{"compound": "SeSiW", "space_group": "P4/nmm", "method": "RPA@r²SCAN", "formation energy [eV/atom]": -0.1}
{"compound": "GeSb4Se7", "space_group": "P-3m1", "system": "+1.5% uniaxial strain along [1-100], other dimensions held", "method": "r²SCAN+rVV10", "mean distance to the nearest neighbour [Å]": 2.815, "shortest distance from Se to its first shell of neighbours [Å]": 2.789, "longest distance from Se to its first shell of neighbours [Å]": 3.008}
{"compound": "Br2H2Hf2OTe", "space_group": "Pm", "method": "HSE06+D3", "calculated smallest direct gap [eV]": 2.011, "median energy of the optical transitions [eV]": 6.574}
{"compound": "MgZnV2O6", "space_group": "Amm2", "system": "spins 120° spiral", "method": "HSE06", "calculated band gap [eV]": 4.0}